First-principles data

Al (aluminum) [No. 194] by r2SCAN => energy of formation 0.0 eV per atom